Relaxed structures from a DFT study of these cases:
- a Si vacancy with added 3 H near the interface of amorphous SiO2 on amorphous InGaZnO4
- a Si vacancy near the interface of amorphous SiO2 on amorphous InGaZnO4

They can include metastable forms and reference structures, such as a clean host or a free molecule. Learned potentials proposed many of the starting structures, and made any amorphous part.

A periodic cell (Ga20H3In20O150Si34Zn20, charge +5, net moment 2 μB), relaxed in r2SCAN:
247
Lattice="11 0 0 0 11 0 0 0 26.3236" pbc="T T T"
O 4.788 10.295 0.027
O 7.665 9.99 0.134
Si 9.36 10.095 0.054
O 9.843 0.55 0.414
O 6.779 1.915 0.428
Zn 8.912 2.137 0.48
Zn 0.479 5.819 0.508
O 1.568 7.507 0.476
O 4.674 3.739 0.57
Ga 6.316 0.17 0.699
O 2.167 2.528 0.705
O 2.134 10.433 0.8
In 5.415 5.805 0.875
O 9.577 6.051 0.95
O 6.629 7.491 1.125
O 10.033 9.043 1.119
In 8.627 7.597 1.818
Ga 0.92 8.761 1.832
Zn 3.031 3.896 1.932
O 9.133 3.294 2.023
O 1.116 4.782 2.135
In 1.911 1.027 2.155
O 6.044 10.829 2.467
Zn 4.613 9.426 2.642
O 4.308 5.443 2.653
Ga 10.745 3.655 2.77
O 2.714 8.49 2.796
O 10.976 7.537 3.054
O 0.715 10.271 3.139
Zn 7.87 2.515 3.172
O 6.028 2.894 3.195
O 0.515 2.084 3.324
O 3.501 10.974 3.34
O 3.178 2.587 3.442
O 8.144 8.57 3.596
Zn 3.676 7.03 3.681
Ga 5.55 4.562 3.765
Zn 0.838 5.971 3.769
Zn 7.46 10.344 3.764
O 7.007 5.682 3.861
In 5.039 1.253 3.992
O 8.533 0.956 4.088
Ga 2.25 9.845 4.104
O 5.117 8.288 4.234
O 10.396 4.588 4.413
In 10.606 0.65 4.553
In 9.948 8.248 4.715
Zn 6.842 7.472 4.768
O 2.393 6.202 4.924
Ga 2.505 2.195 5.116
In 8.434 4.971 5.241
O 6.261 10.964 5.251
O 1.655 0.577 5.422
O 4.769 4.621 5.451
O 7.295 3.263 5.68
O 2.601 9.076 5.701
O 9.985 10.018 5.707
O 8.616 6.971 5.81
O 4.18 1.855 5.912
Zn 5.08 9.429 5.889
O 0.196 7.21 6.115
In 7.909 1.256 6.21
O 10.102 1.902 6.222
Zn 10.845 3.689 6.175
Ga 3.121 4.985 6.174
O 1.863 3.568 6.298
Ga 1.947 7.547 6.469
Ga 5.674 3.566 6.726
O 6.191 8.029 6.866
O 9.468 4.807 7.228
In 2.005 10.535 7.249
O 3.165 6.404 7.394
Ga 9.925 6.71 7.388
O 4.249 10.191 7.529
Ga 4.494 1.026 7.646
O 6.129 1.866 7.565
Zn 9.837 9.954 7.61
O 6.495 4.972 7.772
O 7.848 10.692 7.84
O 4.032 3.872 7.937
Zn 5.265 6.588 7.864
Ga 7.402 8.832 7.979
Zn 10.443 1.715 8.217
O 1.696 8.646 8.202
O 2.73 1.285 8.334
O 9.143 8.203 8.255
O 8.581 2.218 8.352
Ga 2.383 3.091 8.379
Ga 7.993 4.013 8.447
O 0.251 10.965 8.418
O 0.365 6.239 8.688
O 0.584 3.267 8.814
Ga 7.087 1.174 9.12
In 2.26 6.983 9.376
O 4.445 7.573 9.438
Ga 10.777 4.763 9.53
In 4.703 9.633 9.633
O 5.053 0.717 9.669
Zn 4.999 3.628 9.737
O 6.759 8.87 9.732
O 6.818 3.171 9.83
O 8.934 4.979 9.783
Zn 0.829 9.58 9.844
O 3.151 3.157 10.29
O 2.727 10.168 10.693
O 7.608 0.486 10.801
In 3.103 1.171 10.841
O 3.231 5.907 10.887
O 10.279 10.107 10.923
In 8.301 9.48 10.952
Ga 7.982 5.865 11.056
O 1.243 7.991 11.085
Ga 4.736 6.909 11.218
O 9.755 2.223 11.286
O 0.437 4.962 11.312
O 6.197 5.852 11.357
Zn 2.377 4.372 11.543
In 7.75 2.432 11.621
O 8.896 7.351 11.618
Ga 10.569 0.66 11.818
O 4.623 8.698 11.948
O 1.202 1.583 12.023
O 5.768 2.817 12.166
Zn 10.849 3.422 12.251
O 8.052 4.489 12.44
In 0.034 6.876 12.357
In 2.512 8.933 12.551
O 3.664 1.49 12.98
H 8.823 4.779 13.013
O 7.309 9.377 13.11
Ga 5.484 9.676 13.292
Si 5.162 1.971 13.435
In 6.064 4.702 13.397
O 4.479 6.06 13.365
O 2.425 4.284 13.544
O 1.985 6.965 13.548
Zn 8.317 7.78 13.528
O 9.841 10.967 13.473
O 5.901 0.496 13.63
O 9.99 5.491 13.684
O 10.205 8.284 13.776
O 1.259 10.043 13.764
Zn 7.859 0.142 13.922
O 8.258 2.061 13.928
Si 2.99 5.759 13.906
In 1.925 2.095 13.977
O 10.878 2.848 14.106
Si 10.737 9.764 14.191
O 7.337 6.371 14.448
O 4.059 9.335 14.447
O 5.316 3.101 14.579
Si 9.531 2.398 14.833
Si 9.607 5.505 15.217
O 9.037 3.909 15.593
O 8.254 6.363 15.631
O 3.277 5.891 15.675
O 10.347 9.929 15.774
O 2.202 2.107 15.936
H 3.491 6.841 15.882
Si 3.984 9.715 16.026
O 9.817 1.494 16.12
O 10.826 5.786 16.185
H 8.345 3.843 16.272
O 5.391 10.401 16.389
O 7.888 10.836 16.373
O 2.742 10.594 16.511
Si 9.511 10.982 16.652
O 3.883 8.294 16.875
Si 2.449 1.086 17.131
O 4.426 3.843 17.069
Si 6.516 0.194 17.218
O 6.237 1.795 17.247
Si 3.377 5.016 17.176
O 1.851 4.642 17.499
Si 0.461 5.483 17.635
Si 4.963 2.562 17.939
O 3.753 1.501 18.019
O 1.2 1.004 18.137
O 3.963 6.145 18.178
O 0.866 6.962 18.179
O 9.857 10.84 18.203
Si 4.17 7.722 18.367
O 10.378 4.696 18.514
O 6.576 10.647 18.734
Si 10.886 0.798 19.035
O 8.528 8.122 18.996
O 5.518 8.252 19.057
O 10.065 2.17 19.256
O 5.431 3.131 19.373
O 8.563 7.028 19.502
O 2.906 8.181 19.465
Si 1.352 7.388 19.64
Si 10.254 3.674 19.792
Si 5.925 9.685 19.847
O 0.397 8.476 20.288
O 4.425 10.118 20.348
O 0.3 0.105 20.423
O 3.143 3.882 20.353
O 1.688 6.117 20.518
O 0.635 3.712 20.59
Si 4.733 3.835 20.657
O 9.033 4.146 20.731
O 5.162 5.399 20.817
Si 3.495 8.976 20.977
Si 1.876 4.583 21.056
O 6.783 9.656 21.184
Si 0.648 9.781 21.254
O 2.226 9.64 21.637
O 4.152 7.731 21.725
O 5.02 3.017 22.002
Si 5.059 6.402 22.088
Si 8.825 3.945 22.335
O 6.547 6.902 22.359
O 7.571 2.981 22.581
O 2.004 4.71 22.637
O 10.854 9.732 22.613
O 6.093 0.777 22.733
Si 6.797 10.318 22.718
O 8.942 7.997 22.814
O 10.222 3.421 22.944
Si 6.13 2.366 22.99
O 8.376 10.571 23.002
O 8.552 5.375 23.101
Si 7.883 6.867 23.241
O 4.406 5.594 23.336
Si 9.466 9.441 23.363
O 6.117 9.323 23.764
Si 2.946 5.077 23.894
O 5.757 2.757 24.518
Si 10.618 3.436 24.529
O 2.358 6.381 24.659
O 0.781 2.344 24.772
O 2.997 3.721 24.782
O 7.586 6.955 24.833
O 9.749 9.453 24.936
O 2.855 9.108 25.033
O 3.03 0.936 25.118
O 10.946 4.92 25.132
O 9.159 3.166 25.232
Si 2.276 2.378 25.41
In 8.73 5.25 25.612
In 6.181 8.473 25.614
Si 2.763 7.595 25.665
Si 3.18 10.484 25.874
Si 5.964 3.192 26.069
O 4.314 7.278 26.134
O 6.871 4.555 26.217

A periodic cell (Ga20H3In20O150Si34Zn20, charge +5, net moment 2 μB), relaxed in r2SCAN:
247
Lattice="11 0 0 0 11 0 0 0 26.3236" pbc="T T T"
O 7.667 9.977 0.112
Si 9.365 10.089 0.068
O 4.771 10.267 0.061
O 6.76 1.894 0.404
O 9.825 0.542 0.463
Zn 8.881 2.125 0.533
Zn 0.489 5.782 0.52
O 1.564 7.474 0.476
O 4.664 3.734 0.569
Ga 6.312 0.151 0.699
O 2.164 2.493 0.707
O 2.108 10.402 0.795
In 5.419 5.786 0.906
O 9.591 6.015 0.969
O 6.65 7.46 1.135
O 10.031 9.016 1.112
In 8.65 7.564 1.839
Ga 0.917 8.734 1.837
Zn 3.018 3.871 1.939
O 9.096 3.286 2.063
O 1.109 4.751 2.143
In 1.895 0.999 2.159
O 6.05 10.799 2.461
Zn 4.608 9.396 2.629
O 4.291 5.419 2.657
Ga 10.726 3.635 2.78
O 2.699 8.459 2.792
O 10.959 7.509 3.053
O 0.707 10.245 3.134
O 6.001 2.867 3.158
O 0.494 2.058 3.315
Zn 7.855 2.517 3.257
O 3.5 10.939 3.321
O 3.159 2.546 3.427
O 8.14 8.54 3.601
Zn 3.658 7.004 3.691
Ga 5.539 4.53 3.758
Zn 0.826 5.945 3.783
Zn 7.457 10.312 3.76
O 6.994 5.655 3.854
In 5.034 1.221 3.975
O 8.529 0.917 4.09
Ga 2.245 9.822 4.099
O 5.109 8.256 4.215
O 10.385 4.572 4.416
In 10.601 0.623 4.55
In 9.941 8.216 4.728
Zn 6.831 7.442 4.767
O 2.384 6.169 4.931
Ga 2.501 2.169 5.109
In 8.418 4.955 5.249
O 6.249 10.927 5.238
O 1.658 0.544 5.402
O 4.749 4.579 5.432
O 7.291 3.213 5.607
O 2.597 9.04 5.688
O 9.986 9.992 5.704
O 8.601 6.955 5.822
O 4.18 1.828 5.891
Zn 5.071 9.393 5.87
O 0.187 7.175 6.118
In 7.909 1.216 6.206
O 10.092 1.876 6.215
Zn 10.84 3.665 6.175
Ga 3.117 4.951 6.19
O 1.852 3.534 6.283
Ga 1.94 7.517 6.469
Ga 5.666 3.519 6.69
O 6.175 7.993 6.857
O 9.454 4.773 7.202
In 2.009 10.503 7.232
O 3.165 6.383 7.394
Ga 9.928 6.671 7.405
O 6.135 1.828 7.519
O 4.248 10.152 7.509
Ga 4.5 0.987 7.623
Zn 9.838 9.926 7.604
O 6.501 4.943 7.686
O 7.847 10.658 7.828
O 4.015 3.852 7.911
Zn 5.263 6.544 7.866
Ga 7.399 8.793 7.955
Zn 10.432 1.694 8.208
O 1.689 8.616 8.186
O 2.743 1.248 8.307
O 9.145 8.18 8.261
O 8.569 2.188 8.359
Ga 2.375 3.046 8.369
Ga 7.972 3.99 8.422
O 0.255 10.948 8.385
O 0.361 6.177 8.682
O 0.577 3.239 8.793
Ga 7.059 1.131 9.108
In 2.244 6.954 9.372
Ga 10.75 4.708 9.549
O 4.441 7.51 9.46
O 5.085 0.671 9.631
In 4.704 9.58 9.599
Zn 4.956 3.637 9.739
O 8.91 4.966 9.733
O 6.756 8.861 9.706
O 6.762 3.152 9.757
Zn 0.823 9.603 9.823
O 3.129 3.126 10.267
O 2.776 10.132 10.634
O 7.635 0.476 10.808
In 3.143 1.14 10.86
O 3.16 5.87 10.926
In 8.349 9.446 10.873
O 10.284 10.183 10.894
O 1.215 8.011 11.036
Ga 8.018 5.772 11.112
Ga 4.714 6.832 11.244
O 9.786 2.35 11.337
O 0.323 4.969 11.33
O 6.202 5.793 11.293
Zn 2.177 4.301 11.441
In 7.742 2.471 11.518
O 8.897 7.325 11.581
Ga 10.59 0.773 11.771
O 1.293 1.433 11.975
O 4.597 8.652 11.983
O 5.742 2.724 12.112
In 0.021 6.913 12.322
O 8.119 4.403 12.411
Zn 10.159 3.882 12.508
In 2.488 8.943 12.475
O 3.655 1.46 13.023
O 7.326 9.364 13.02
In 6.166 4.631 13.292
O 4.528 6.025 13.283
Ga 5.51 9.643 13.264
O 9.917 0.021 13.447
Si 5.162 1.941 13.429
O 2.398 4.292 13.442
O 2.014 6.98 13.501
Zn 8.308 7.752 13.477
Zn 7.902 0.161 13.617
O 5.887 0.453 13.658
O 10.123 5.559 13.74
Si 3.003 5.745 13.742
O 10.171 8.325 13.715
O 1.306 9.946 13.825
In 1.855 2.192 13.867
O 8.208 2.019 13.978
O 10.813 2.833 14.087
Si 10.746 9.776 14.162
O 7.276 6.391 14.419
O 5.356 3.103 14.539
O 4.206 9.268 14.562
Si 9.5 2.352 14.851
Si 9.582 5.504 15.211
H 4.38 6.26 15.375
O 3.511 5.839 15.533
O 9.025 3.899 15.586
O 8.206 6.343 15.589
O 10.328 9.914 15.747
O 2.215 2.36 15.845
Si 4.024 9.935 15.995
H 8.224 3.863 16.134
O 9.797 1.466 16.151
O 10.707 5.85 16.281
O 2.779 10.865 16.284
O 5.401 10.375 16.63
O 7.912 10.769 16.61
Si 9.535 10.949 16.686
H 2.592 8.379 16.934
Si 2.467 1.321 17.011
O 4.561 3.96 17.094
Si 3.463 5.091 17.076
O 3.532 8.592 17.099
O 6.289 1.835 17.275
O 1.922 4.786 17.347
Si 6.561 0.235 17.366
Si 0.499 5.534 17.632
O 3.769 1.642 17.942
Si 5.03 2.642 17.938
O 1.247 1.148 18.034
O 4.013 6.274 18.064
O 0.938 7.021 18.195
O 10.024 10.793 18.205
Si 4.109 7.785 18.512
O 10.552 4.694 18.603
O 6.509 10.807 18.925
Si 0.001 0.825 18.992
O 8.482 8.216 18.966
O 5.475 8.385 19.043
O 10.108 2.145 19.264
O 8.64 7.07 19.305
O 5.47 3.167 19.397
O 2.885 8.125 19.632
Si 1.289 7.374 19.722
Si 10.327 3.634 19.833
Si 5.866 9.769 19.958
O 0.54 0.128 20.341
O 3.162 3.959 20.291
O 0.357 8.496 20.334
O 4.354 10.107 20.498
O 1.538 6.065 20.556
O 0.685 3.586 20.68
Si 4.739 3.87 20.66
O 9.088 4.129 20.736
O 5.171 5.432 20.858
Si 1.883 4.547 21.077
Si 3.469 8.95 21.163
O 6.737 9.643 21.274
Si 0.645 9.825 21.266
O 2.165 9.552 21.8
O 4.157 7.701 21.853
O 4.979 3.033 22.001
Si 5.1 6.382 22.173
Si 8.831 3.94 22.336
O 6.582 6.912 22.399
O 10.73 9.915 22.537
O 7.535 3.017 22.553
O 2.095 4.695 22.638
O 6.041 0.798 22.743
O 8.965 8.033 22.829
Si 6.721 10.329 22.801
Si 6.103 2.391 22.989
O 10.199 3.376 22.97
O 8.596 5.385 23.084
O 8.284 10.585 23.127
Si 7.935 6.873 23.261
O 4.477 5.549 23.414
Si 9.437 9.494 23.387
O 6.003 9.338 23.82
Si 2.994 5.038 23.931
O 5.744 2.783 24.512
Si 10.607 3.397 24.553
O 2.387 6.345 24.671
O 0.775 2.306 24.776
O 3 3.673 24.792
O 7.637 6.958 24.85
O 9.807 9.492 24.94
O 2.857 9.073 25.039
O 3.025 0.897 25.117
O 10.948 4.885 25.139
O 9.152 3.136 25.265
Si 2.269 2.335 25.418
In 8.734 5.222 25.642
In 6.184 8.446 25.646
Si 2.77 7.565 25.683
Si 3.171 10.449 25.886
Si 5.954 3.187 26.073
O 6.867 4.545 26.224
O 4.318 7.259 26.162

A periodic cell (Ga20H3In20O150Si34Zn20, charge +5, net moment 2 μB), relaxed in r2SCAN:
247
Lattice="11 0 0 0 11 0 0 0 26.3236" pbc="T T T"
O 4.801 10.328 -0.002
O 7.658 10.017 0.109
Si 9.357 10.108 0.052
O 9.833 0.572 0.377
O 6.766 1.932 0.456
Zn 0.478 5.824 0.538
O 1.555 7.529 0.496
Zn 8.893 2.151 0.552
O 4.647 3.779 0.586
Ga 6.313 0.187 0.715
O 2.147 2.557 0.711
O 2.157 10.475 0.815
In 5.409 5.843 0.912
O 9.58 6.067 0.965
O 6.656 7.507 1.129
O 10.015 9.066 1.134
In 8.647 7.599 1.873
Ga 0.894 8.765 1.876
Zn 3.011 3.925 1.954
O 9.09 3.293 2.086
In 1.903 1.056 2.172
O 1.092 4.801 2.166
O 6.034 10.81 2.469
O 4.293 5.471 2.659
Zn 4.594 9.423 2.677
Ga 10.71 3.679 2.803
O 2.679 8.496 2.822
O 5.993 2.91 3.142
O 10.921 7.554 3.081
O 0.698 10.292 3.143
O 0.498 2.108 3.348
Zn 7.853 2.584 3.335
O 3.158 2.572 3.414
O 3.502 10.973 3.35
O 8.123 8.576 3.634
Zn 3.634 7.027 3.716
Ga 5.553 4.578 3.753
Zn 0.793 5.988 3.817
Zn 7.446 10.355 3.778
O 7.024 5.687 3.875
In 5.035 1.268 3.976
O 8.528 0.944 4.117
Ga 2.232 9.876 4.124
O 5.099 8.27 4.245
O 10.329 4.634 4.417
In 10.595 0.663 4.577
Zn 6.822 7.459 4.777
In 9.915 8.277 4.765
O 2.363 6.199 4.951
Ga 2.481 2.216 5.098
O 6.236 10.963 5.255
O 1.66 0.577 5.408
O 4.766 4.665 5.414
In 8.377 4.98 5.359
O 7.28 3.208 5.566
O 2.578 9.084 5.708
O 9.978 10.044 5.762
O 4.178 1.885 5.885
O 8.587 6.99 5.874
Zn 5.084 9.409 5.884
Zn 10.835 3.713 6.128
O 0.174 7.242 6.129
In 7.909 1.24 6.244
O 10.097 1.923 6.239
O 1.798 3.563 6.223
Ga 3.107 4.955 6.212
Ga 1.93 7.554 6.465
Ga 5.619 3.538 6.688
O 6.149 7.998 6.917
In 1.985 10.554 7.247
O 9.545 4.808 7.279
O 3.111 6.431 7.407
Ga 9.921 6.731 7.411
O 6.137 1.868 7.536
O 4.241 10.186 7.495
Ga 4.52 1.014 7.595
O 6.554 4.929 7.633
Zn 9.819 9.991 7.68
O 3.955 3.988 7.753
Zn 5.241 6.472 7.811
O 7.802 10.655 7.878
Ga 7.386 8.781 8.023
Zn 10.47 1.787 8.223
O 1.686 8.685 8.228
O 2.791 1.285 8.335
O 9.144 8.217 8.306
O 0.26 0.024 8.42
O 8.567 2.2 8.362
Ga 2.506 3.103 8.432
Ga 7.877 3.949 8.537
O 0.365 6.251 8.694
O 0.7 3.269 8.967
Ga 7.049 1.13 9.147
Ga 10.669 4.766 9.447
In 2.223 6.981 9.381
O 4.333 7.506 9.399
In 4.689 9.584 9.543
O 5.125 0.635 9.643
O 8.852 4.962 9.77
O 6.713 8.785 9.784
O 6.748 3.051 9.857
Zn 0.866 9.623 9.865
O 3.272 3.159 10.28
Zn 5.118 3.841 10.542
O 2.856 10.106 10.706
O 7.664 0.428 10.819
In 3.276 1.118 10.818
O 6.145 5.658 10.859
O 10.297 10.17 10.878
In 8.337 9.408 10.985
Ga 4.946 6.965 11.057
O 1.314 7.981 11.057
Zn 1.593 3.55 11.235
O 0.26 4.986 11.247
Ga 7.947 5.737 11.171
O 9.771 2.383 11.31
O 3.416 5.852 11.271
In 7.734 2.377 11.622
Ga 10.571 0.795 11.719
O 8.816 7.292 11.655
O 1.294 1.595 11.804
O 4.721 8.551 12.013
O 5.734 2.794 12.277
In 0.084 6.894 12.328
Zn 10.1 3.943 12.507
O 8.048 4.385 12.466
In 2.597 8.893 12.582
Si 3.077 5.557 12.857
O 3.629 1.379 13.017
O 2.366 4.123 13.037
O 7.39 9.284 13.199
Ga 5.566 9.561 13.335
O 9.877 0.04 13.367
O 2.181 6.823 13.39
O 5.933 0.389 13.489
Si 5.124 1.83 13.465
O 4.632 5.603 13.546
Zn 8.411 7.68 13.621
O 10.137 5.607 13.702
O 10.277 8.359 13.665
O 1.31 10.086 13.681
Zn 7.91 0.123 13.852
In 1.836 2.174 13.86
O 8.161 2.063 13.976
O 10.784 2.804 14.006
In 6.657 4.205 14.058
Si 10.772 9.844 14.088
H 4.48 5.87 14.483
O 4.101 9.298 14.462
O 7.311 6.256 14.576
O 5.36 2.767 14.762
Si 9.451 2.52 14.874
Si 9.65 5.433 15.211
O 8.909 3.991 15.42
H 2.665 6.385 15.439
O 8.408 6.508 15.574
O 10.347 10.01 15.666
O 2.157 2.264 15.83
O 3.445 5.938 15.803
Si 3.991 9.809 16.008
O 9.792 1.564 16.121
O 10.882 5.691 16.2
O 5.395 10.533 16.327
O 2.743 10.75 16.343
O 7.904 10.848 16.406
Si 9.531 0.036 16.6
Si 2.439 1.223 16.997
O 3.864 8.521 17.016
Si 6.532 0.243 17.215
O 4.566 4.006 17.164
Si 3.456 5.156 17.221
O 6.3 1.847 17.323
O 1.951 4.731 17.634
Si 0.502 5.481 17.662
O 3.747 1.62 17.897
Si 4.997 2.625 17.907
O 1.229 1.108 18.055
O 9.939 10.838 18.137
O 0.832 6.998 18.194
O 4.054 6.233 18.35
Si 4.148 7.839 18.409
O 10.426 4.715 18.57
O 6.517 10.658 18.728
Si 10.939 0.822 18.962
O 8.519 8.129 19.034
O 5.493 8.274 19.188
O 10.08 2.159 19.252
O 5.379 3.079 19.436
O 8.505 7.036 19.543
O 2.855 8.246 19.519
Si 1.309 7.414 19.656
Si 10.241 3.659 19.793
H 5.069 5.803 19.891
Si 5.895 9.748 19.886
O 0.397 0.115 20.337
O 0.353 8.476 20.344
O 4.391 10.176 20.406
O 3.096 3.894 20.452
O 1.676 6.133 20.521
O 0.594 3.703 20.653
Si 4.652 3.7 20.707
O 9.004 4.104 20.733
O 5.131 5.402 20.788
Si 3.441 9.032 20.998
Si 1.799 4.615 21.103
O 6.765 9.733 21.216
Si 0.618 9.82 21.247
O 4.119 7.761 21.728
O 2.179 9.649 21.707
O 5.017 3.068 22.096
Si 5.022 6.494 22.162
Si 8.819 3.942 22.341
O 6.541 6.877 22.327
O 7.558 2.986 22.615
O 10.763 9.851 22.569
O 1.921 4.768 22.68
O 6.036 0.796 22.814
O 8.909 8.037 22.805
Si 6.744 10.335 22.769
O 10.198 3.42 22.978
Si 6.137 2.379 23.075
O 8.553 5.395 23.062
O 8.306 10.599 23.105
Si 7.887 6.876 23.235
O 4.36 5.572 23.281
Si 9.431 9.479 23.379
O 6.052 9.281 23.75
Si 2.892 5.096 23.921
O 5.753 2.808 24.573
Si 10.6 3.448 24.563
O 2.377 6.423 24.676
O 0.768 2.358 24.781
O 2.981 3.738 24.781
O 7.558 6.947 24.815
O 9.763 9.441 24.942
O 3.028 0.966 25.115
O 10.945 4.937 25.145
O 2.846 9.137 25.051
O 9.149 3.188 25.285
Si 2.259 2.394 25.424
In 8.716 5.266 25.648
In 6.183 8.502 25.642
Si 2.758 7.634 25.701
Si 3.186 10.518 25.883
Si 5.956 3.222 26.134
O 4.311 7.314 26.159
O 6.865 4.581 26.277

A periodic cell (Ga20H3In20O150Si34Zn20, charge +3, net moment 2 μB), relaxed in HSE06:
247
Lattice="11 0 0 0 11 0 0 0 26.3236" pbc="T T T"
Si 9.312 10.12 0.029
O 4.745 10.328 0.035
O 7.621 9.992 0.154
O 9.764 0.572 0.415
O 6.732 1.934 0.456
Zn 0.443 5.852 0.511
O 1.574 7.522 0.495
Zn 8.862 2.175 0.555
O 4.652 3.775 0.574
Ga 6.278 0.185 0.69
O 2.169 2.526 0.719
In 5.397 5.827 0.844
O 2.107 10.444 0.819
O 9.537 6.089 0.959
O 6.63 7.497 1.084
O 10.024 9.069 1.08
In 8.607 7.657 1.792
Ga 0.937 8.81 1.824
Zn 3.039 3.908 1.931
O 9.124 3.301 2.115
O 1.102 4.803 2.144
In 1.915 1.049 2.174
O 6.042 10.857 2.468
O 4.35 5.486 2.656
Zn 4.617 9.464 2.658
Ga 10.749 3.679 2.811
O 2.746 8.527 2.809
O 0.022 7.598 3.078
O 0.737 10.311 3.148
O 6.025 2.933 3.218
O 0.518 2.1 3.333
Zn 7.88 2.581 3.33
O 3.506 0.011 3.36
O 3.178 2.607 3.442
O 8.184 8.621 3.586
Zn 3.704 7.063 3.7
Ga 5.584 4.613 3.772
Zn 0.869 6.004 3.771
Zn 7.474 10.399 3.757
O 7.048 5.716 3.891
In 5.038 1.294 3.993
Ga 2.261 9.869 4.111
O 8.571 0.971 4.153
O 5.145 8.328 4.255
O 10.417 4.633 4.444
In 10.644 0.688 4.599
In 9.977 8.276 4.732
Zn 6.885 7.516 4.751
O 2.427 6.231 4.937
Ga 2.527 2.247 5.132
O 6.275 0.03 5.239
In 8.479 5.038 5.284
O 1.689 0.63 5.444
O 4.826 4.698 5.469
O 7.36 3.309 5.617
O 2.565 9.115 5.718
O 10.088 10.03 5.73
O 8.645 7.026 5.815
O 4.211 1.928 5.909
Zn 5.149 9.494 5.894
O 0.213 7.215 6.149
In 7.947 1.313 6.245
O 10.128 1.967 6.236
Zn 10.887 3.76 6.22
Ga 3.164 5.006 6.219
O 1.884 3.625 6.254
Ga 1.961 7.569 6.462
Ga 5.743 3.622 6.714
O 6.258 8.107 6.885
O 9.476 4.875 7.284
In 2.046 10.587 7.264
O 3.16 6.459 7.397
O 6.195 1.947 7.528
Ga 9.97 6.749 7.451
O 4.261 10.286 7.482
Ga 4.553 1.114 7.641
Zn 9.9 10.007 7.645
O 6.545 4.974 7.809
Zn 5.316 6.652 7.815
O 7.898 10.752 7.829
O 4.046 3.987 7.907
Ga 7.458 8.903 8.021
Zn 10.506 1.794 8.216
O 1.691 8.711 8.248
O 9.183 8.251 8.261
O 0.319 0.049 8.41
O 2.801 1.348 8.369
O 8.628 2.272 8.388
Ga 2.483 3.158 8.498
Ga 8.046 4.051 8.564
O 0.658 3.354 8.814
O 0.369 6.287 8.781
Ga 7.114 1.233 9.161
O 4.426 7.739 9.282
In 2.273 7.045 9.388
O 5.182 0.759 9.593
In 4.761 9.74 9.571
Ga 10.844 4.795 9.658
Zn 5.124 4.073 9.779
O 6.791 8.959 9.759
O 6.829 3.146 9.892
O 8.991 4.972 9.938
Zn 0.883 9.618 9.908
O 3.303 3.196 10.296
O 6.168 5.788 10.665
O 3.406 5.919 10.746
O 2.913 10.187 10.734
O 7.733 0.527 10.822
In 3.119 1.221 10.826
O 10.263 10.208 10.794
Ga 4.877 7.004 10.933
Ga 7.913 5.928 11.104
In 8.325 9.476 11.076
O 1.388 8.044 11.196
O 9.743 2.457 11.406
O 0.648 4.97 11.353
Zn 2.612 4.418 11.617
Ga 10.482 0.792 11.685
In 7.72 2.452 11.678
O 8.724 7.42 11.726
O 1.2 1.511 11.898
O 4.777 8.537 11.99
O 5.82 2.831 12.446
Zn 10.842 3.634 12.49
In 0.451 6.782 12.561
In 2.696 8.982 12.623
O 7.844 4.732 12.666
O 3.633 1.351 12.946
H 8.726 4.935 13.065
O 7.435 9.274 13.305
Ga 5.612 9.504 13.348
O 9.828 10.959 13.311
O 5.943 0.331 13.383
Si 5.116 1.743 13.464
O 2.777 4.277 13.49
O 2.456 6.907 13.495
O 10.218 5.421 13.61
Zn 8.597 7.764 13.725
O 10.531 8.349 13.676
O 1.346 10.283 13.742
In 1.755 1.535 13.947
O 8.173 2.06 13.947
Zn 7.863 0.116 14.038
O 10.843 2.666 14.137
O 4.997 5.746 14.075
Si 10.804 9.884 14.092
In 6.482 4.032 14.185
Si 3.236 5.637 14.187
O 4.085 9.313 14.402
H 5.301 6.305 14.833
O 5.29 2.535 14.857
Si 9.425 2.539 14.895
Si 9.623 5.468 15.154
O 8.483 6.588 15.203
O 8.795 4.026 15.298
O 10.318 10.077 15.636
O 2.115 1.966 15.841
O 3.101 5.71 15.772
Si 4.022 9.701 16.017
O 9.673 1.602 16.177
O 10.851 5.476 16.171
O 5.374 10.572 16.186
H 7.044 6.872 16.335
O 7.851 10.859 16.303
O 6.073 6.908 16.386
O 2.705 10.514 16.41
Si 9.469 0.051 16.609
O 4.112 8.417 16.952
Si 2.397 0.987 17.069
O 4.341 3.779 17.126
Si 6.468 0.216 17.177
Si 3.376 5.062 17.229
O 6.219 1.798 17.354
Si 0.392 5.369 17.694
Si 5.13 7.379 17.657
O 1.893 4.755 17.79
O 3.694 1.399 17.95
Si 4.871 2.502 17.965
O 1.141 0.915 18.068
O 7.452 4.574 18.068
O 4.221 6.128 18.108
O 9.83 10.744 18.125
O 0.397 6.882 18.259
O 10.391 4.43 18.526
O 7.615 5.607 18.639
O 6.506 10.539 18.624
O 5.938 8.04 18.901
Si 10.868 0.651 19.012
O 10.005 1.971 19.326
O 5.252 2.967 19.457
O 2.482 7.979 19.486
Si 1.033 7.289 19.683
Si 5.888 9.49 19.697
Si 10.252 3.475 19.824
O 4.32 9.748 20.003
O 0.322 10.942 20.361
O 3.08 4 20.466
O 1.221 5.951 20.547
O 0.097 8.34 20.461
O 0.61 3.441 20.679
Si 4.649 3.767 20.715
O 9.027 4.008 20.741
Si 3.302 8.698 20.686
O 5.304 5.241 20.855
Si 1.704 4.525 21.103
O 6.631 9.653 21.11
Si 0.624 9.65 21.269
O 4.087 7.567 21.544
O 2.21 9.49 21.576
Si 5.022 6.336 22.01
O 4.893 2.935 22.067
Si 8.763 3.905 22.331
O 6.473 6.904 22.387
O 7.479 2.987 22.607
Si 6.738 10.286 22.63
O 1.855 4.7 22.693
O 10.858 9.773 22.662
O 6.057 0.749 22.754
O 8.917 7.983 22.805
O 8.331 10.535 22.858
Si 6.056 2.332 23.006
O 10.13 3.383 23.007
O 8.508 5.365 23.044
Si 7.846 6.854 23.197
O 4.321 5.558 23.269
Si 9.43 9.45 23.305
O 6.127 9.318 23.747
Si 2.882 5.068 23.868
O 5.711 2.722 24.548
Si 10.56 3.457 24.567
O 2.346 6.368 24.692
O 0.724 2.374 24.837
O 2.954 3.723 24.787
O 7.576 6.937 24.803
O 9.634 9.501 24.899
O 2.964 0.938 25.124
O 10.886 4.954 25.14
O 2.822 9.116 25.053
O 9.125 3.209 25.316
Si 2.236 2.39 25.419
In 8.696 5.288 25.613
In 6.191 8.47 25.566
Si 2.754 7.598 25.663
Si 3.143 10.494 25.878
Si 5.933 3.203 26.073
O 4.31 7.3 26.121
O 6.837 4.567 26.209
